First-principles data

r²SCAN predicts that a substitutional As impurity at the Sn site (As_Sn) in Sn₂Ge₃Si₃ (space group Amm2) (substituted fraction x = 1/8) has a substitution energy of 0.3 eV.
r²SCAN gives a substitutional Lu impurity at the Ba site (Lu_Ba) in B8 BaO (12.5% Lu doping) a lattice constant c of 6.455 Å, a mean distance from the doped site to its 6 nearest neighbours of 2.464 Å and a change in volume per atom of -2.162 %.